Calculated properties

crystal	symmetry	functional	remark	result
Rb2NaMnH6	P-3m1, no. 164	DFT-PBEsol	-	shear modulus (Hill average) 8.36 GPa; Young's modulus (Hill average) 20.57 GPa; elastic constant C11 27.74 GPa; elastic constant C12 9.10 GPa; elastic constant C13 -0.60 GPa; elastic constant C33 43.79 GPa
PtCu5Ni	P1, no. 1	PET-OMat-S (machine-learned potential)	-	shear modulus (Hill average) 55.44 GPa; Young's modulus (Hill average) 149.5 GPa; highest zone-centre vibration of the computed cell 230.6 cm⁻¹; energy of mixing from PtNi6 and PtCu6 in the R-3 structure 5.321 meV/atom; Poisson's ratio (Hill average) 0.349; longitudinal speed of sound in a polycrystal 4.644 km/s
Li2CdSiTe2Se2	C2, no. 5	PET-OMAD-S (machine-learned potential)	-	shear modulus (Hill average) 9.88 GPa; Young's modulus (Hill average) 26.57 GPa; highest zone-centre vibration of the computed cell 416.1 cm⁻¹; energy of mixing from Li2CdSiSe4 and Li2CdSiTe4 in the I-42m structure 2.340 meV/atom; Poisson's ratio (Hill average) 0.345; longitudinal speed of sound in a polycrystal 3.051 km/s
V9W2	C2/m	PET-OMat-S (machine-learned potential)	-	shear modulus (Hill average) 28.53 GPa; Young's modulus (Hill average) 81.44 GPa; highest zone-centre vibration of the computed cell 258.9 cm⁻¹; Poisson's ratio (Hill average) 0.427; longitudinal speed of sound in a polycrystal 5.005 km/s; transverse speed of sound in a polycrystal 1.785 km/s
Ru4NiAl5	P4/mmm	MACE-MPA-0 (machine-learned potential)	-	shear modulus (Hill average) 113.0 GPa; Young's modulus (Hill average) 281.4 GPa; elastic constant C11 336.0 GPa; elastic constant C12 113.5 GPa; elastic constant C13 104.6 GPa; elastic constant C33 339.9 GPa
TaNb2W3Al2	C2, no. 5	PET-OMAD-S (machine-learned potential)	-	shear modulus (Hill average) 88.38 GPa; Young's modulus (Hill average) 230.5 GPa; highest zone-centre vibration of the computed cell 313.1 cm⁻¹; energy of mixing from Ta3W3Al2 and Nb3W3Al2 in the R32 structure -0.367 meV/atom; Poisson's ratio (Hill average) 0.304; longitudinal speed of sound in a polycrystal 4.998 km/s
Co3Pd	Pm-3m	EAM (force field)	-	shear modulus (Hill average) 58.64 GPa; Young's modulus (Hill average) 158.2 GPa; elastic constant C11 215.0 GPa; elastic constant C12 154.1 GPa; elastic constant C44 90.76 GPa; Poisson's ratio (Hill average) 0.349
LuAlTa2O8	P2, no. 3	MACE-MPA-0 (machine-learned potential)	-	shear modulus (Hill average) 63.53 GPa; Young's modulus (Hill average) 170.7 GPa; highest zone-centre vibration of the computed cell 799.3 cm⁻¹; Poisson's ratio (Hill average) 0.343; longitudinal speed of sound in a polycrystal 5.670 km/s; transverse speed of sound in a polycrystal 2.769 km/s
Hf2Pt2InSb	I-42d, no. 122	PET-OMat-S+D3(BJ) (machine-learned potential)	-	shear modulus (Hill average) 67.92 GPa; Young's modulus (Hill average) 176.8 GPa; elastic constant C11 227.4 GPa; elastic constant C12 111.0 GPa; elastic constant C13 109.3 GPa; elastic constant C33 222.6 GPa
TiCu5	F-43m, no. 216	EAM (force field)	-	shear modulus (Hill average) 47.98 GPa; Young's modulus (Hill average) 125.1 GPa; elastic constant C11 155.2 GPa; elastic constant C12 82.17 GPa; elastic constant C44 57.59 GPa; Poisson's ratio (Hill average) 0.304
KNa2VO4	I-42m, no. 121	PET-OMat-S+D3(BJ) (machine-learned potential)	-	shear modulus (Hill average) 18.95 GPa; Young's modulus (Hill average) 49.78 GPa; elastic constant C11 104.1 GPa; elastic constant C12 23.60 GPa; elastic constant C13 33.01 GPa; elastic constant C33 44.02 GPa
ZnVO3	P-1	PET-OMat-S (machine-learned potential)	-	shear modulus (Hill average) 24.17 GPa; Young's modulus (Hill average) 64.78 GPa; Poisson's ratio (Hill average) 0.340; longitudinal speed of sound in a polycrystal 5.141 km/s; transverse speed of sound in a polycrystal 2.531 km/s; elastic Debye temperature 347.3 K
MnFe3CoNi	P4mm, no. 99	MACE-MPA-0 (machine-learned potential)	-	shear modulus (Hill average) 70.87 GPa; Young's modulus (Hill average) 182.6 GPa; elastic constant C11 276.4 GPa; elastic constant C12 34.60 GPa; elastic constant C13 115.6 GPa; elastic constant C33 210.1 GPa
FeNi4	C2/m, no. 12	PET-OMat-S (machine-learned potential)	-	shear modulus (Hill average) 92.11 GPa; Young's modulus (Hill average) 232.3 GPa; Poisson's ratio (Hill average) 0.261; longitudinal speed of sound in a polycrystal 5.683 km/s; transverse speed of sound in a polycrystal 3.231 km/s; elastic Debye temperature 481.7 K
SnGe2Si5	P-42m	PET-OMAD-S (machine-learned potential)	-	shear modulus (Hill average) 41.66 GPa; Young's modulus (Hill average) 105.2 GPa; elastic constant C11 113.3 GPa; elastic constant C12 53.08 GPa; elastic constant C13 54.99 GPa; elastic constant C33 114.0 GPa
CsVSe2	C2/c, no. 15	SevenNet-l3i5 (machine-learned potential)	-	shear modulus (Hill average) 5.83 GPa; Young's modulus (Hill average) 14.79 GPa; Poisson's ratio (Hill average) 0.269; longitudinal speed of sound in a polycrystal 2.143 km/s; transverse speed of sound in a polycrystal 1.204 km/s; elastic Debye temperature 121.6 K
Ba3CaMg2	P4/mmm	PET-OMat-S (machine-learned potential)	-	shear modulus (Hill average) 6.87 GPa; Young's modulus (Hill average) 17.31 GPa; elastic constant C11 17.76 GPa; elastic constant C12 9.30 GPa; elastic constant C13 10.32 GPa; elastic constant C33 13.42 GPa
Cs3CoH6	Fm-3m	DFT-PBEsol	-	shear modulus (Hill average) 13.57 GPa; Young's modulus (Hill average) 34.18 GPa; elastic constant C11 45.04 GPa; elastic constant C12 13.08 GPa; elastic constant C44 12.16 GPa
CaTi2WO8	C2/m	PET-OMAD-S (machine-learned potential)	doubtful: it relaxed to a cell whose proportions differ from the given one's by over 8%	shear modulus (Hill average) 60.66 GPa; Young's modulus (Hill average) 151.6 GPa; Poisson's ratio (Hill average) 0.249; longitudinal speed of sound in a polycrystal 5.837 km/s; transverse speed of sound in a polycrystal 3.373 km/s; elastic Debye temperature 492.2 K
KInSbH	R3m, no. 160	PET-OMat-S+D3(BJ) (machine-learned potential)	-	shear modulus (Hill average) 11.80 GPa; Young's modulus (Hill average) 30.15 GPa; elastic constant C11 50.48 GPa; elastic constant C12 18.19 GPa; elastic constant C13 10.07 GPa; elastic constant C33 32.86 GPa
BaPtTe	P63/mmc, no. 194	SevenNet-l3i5 (machine-learned potential)	-	shear modulus (Hill average) 21.61 GPa; Young's modulus (Hill average) 57.89 GPa; elastic constant C11 125.4 GPa; elastic constant C12 80.65 GPa; elastic constant C13 30.19 GPa; elastic constant C33 65.06 GPa
Y3IrNi2Al3	P-62m, no. 189	PET-OMat-S (machine-learned potential)	-	shear modulus (Hill average) 22.63 GPa; Young's modulus (Hill average) 62.89 GPa; elastic constant C11 126.7 GPa; elastic constant C12 67.48 GPa; elastic constant C13 92.06 GPa; elastic constant C33 99.51 GPa
Cu5Sb	C2/m, no. 12	SevenNet-0 (machine-learned potential)	-	shear modulus (Hill average) 25.29 GPa; Young's modulus (Hill average) 71.05 GPa; Poisson's ratio (Hill average) 0.405; longitudinal speed of sound in a polycrystal 4.208 km/s; transverse speed of sound in a polycrystal 1.684 km/s; elastic Debye temperature 237.7 K
Ba2Sr2P2O	I4/mmm	SevenNet-l3i5 (machine-learned potential)	-	shear modulus (Hill average) 22.69 GPa; Young's modulus (Hill average) 58.34 GPa; elastic constant C11 98.00 GPa; elastic constant C12 24.88 GPa; elastic constant C13 18.99 GPa; elastic constant C33 87.30 GPa